DFT results

Crystal & Symmetry & System & Method & Remark & Result & measured \\
\hline
cobalt pyrophosphate & No. 12 & - & MACE-MPA-0 (machine-learned potential) & - & frequency of the lowest Γ-point optical mode (negative values denote imaginary frequencies) 65.64 cm^-1 & - \\
SrPdP & P-6m2 & - & DFT (r2SCAN) & - & E_f -1.1 eV per atom & - \\
AlInGaAsP₂ & No. 20 & - & PET-OMAD-S (machine-learned potential) & - & G_Hill 35.08 GPa; E_Hill 90.19 GPa; highest Gamma-point phonon wavenumber of the calculated cell 412.7 cm^-1; enthalpy of mixing ΔH_mix from the I-4m2 end members In₂GaAsP₂ and Al₂GaAsP₂ -0.393 meV/atom; Poisson's ratio (Voigt–Reuss–Hill average) 0.285; HV (empirical estimate) 5.297 GPa & - \\
NbSi₄C₅ & No. 44 & - & DFT (r2SCAN) & - & density 3.988 g/cm³; mean nearest-neighbor separation 1.899 angstrom; lattice constant a 3.109 angstrom; b 16.01 angstrom; lattice constant c 4.439 angstrom; average distance from the Nb site to its 4 nearest neighbors 2.111 angstrom & - \\
PdPtNi2Ge2 & P4mm & - & hybrid DFT (HSE06) & doubtful: it includes the strain energy of another functional's geometry & E_f -0.5 eV per atom & - \\
TiNiIn₅ & No. 123 & - & HSE12 & - & average volume per atom 20 Å³ per atom & - \\
SrCa₂AgN & No. 123 & - & LAK & - & E_f -0.5 eV per atom & - \\
MnBeZn₂O₄ & No. 121 & [110] axis strained uniaxially by -1.6% & hybrid DFT (HSE06) & - & maximum spin magnetic moment on a single atom 4.245 μ_B; strain energy 1.299 meV/atom; σ (uniaxial, tension positive) -2.434 GPa & - \\
CSi2 & I-4m2 & - & TASK & - & density of states within about 0.2 eV of the Fermi energy 0.083 states/eV per atom & - \\
TaW5Ti2 & I4/mmm & - & EAM (force field) & - & average volume per atom 16 Å³ per atom & - \\
ordered Hf₀.₅Ti₀.₅Li & No. 99 & same cell size and shape as HfTiAg₂ & DFT-PBEsol & - & density of states within about 0.2 eV of the Fermi energy 0.837 states/eV per atom; average band velocity magnitude at EF 3.093 10⁵ m/s; ħω_p (directional average) 3.703 eV; ab-plane unscreened plasma frequency 3.908 eV; unscreened plasma frequency along c 3.255 eV; ρ × λ (directional average) 12.74 10⁻¹⁶ Ω m² & - \\
TiZr₅C₃ & No. 146 & - & DFT (r2SCAN) & - & intrinsic resistivity at 300 K 39 uOhm cm & - \\
BaFe₂PAs & No. 107 & [100] axis strained uniaxially by +0.75% & PBEsol+DMFT & - & largest screened d-shell local moment in the paramagnetic phase 0.309 μ_B; max. d-shell μ_inst 1.768 μ_B; effective mass enhancement 1.460 & - \\
hcp cobalt & - & - & mBEEF & - & net magnetic moment μ 1.7 μB/atom & saturation moment per atom = 1.72 μB (bulk) \\
Cu₂SiSe₃ & No. 36 & - & BLYP & - & calculated direct band gap 0.644 eV & - \\
La4CSeS2 & P2/m & - & DFT-PBEsol & without LO-TO splitting & highest optical phonon frequency at Γ 327 cm^-1 & - \\